Computed values

ZrPt3 deposited on O-terminated diamond(001); r2SCAN with HSE06 band edges (remark: this method failed its lab check); electron barrier 3.36 eV; hole barrier 1.94 eV
CaAg(010) on top of tetragonal hafnium oxide (100); r2SCAN+rVV10 with HSE06 band edges (remark: this method failed a lab check: a barrier's change between two metals on one substrate); electron barrier 1.60 eV; hole barrier 4.71 eV
amorphous Al0.7Zn0.3O1.35 on top of 4H-SiC; r2SCAN with hybrid band edges (remark: a learned potential made the glass; this method failed a lab check: barrier for electrons); electron barrier 0.044 eV
Cu3Au(110) on top of Ba3P4(100); r2SCAN+rVV10 with HSE06 band edges (remark: this method failed a lab check: a barrier's change between two metals on one substrate); electron barrier 0.28 eV; hole barrier 0.79 eV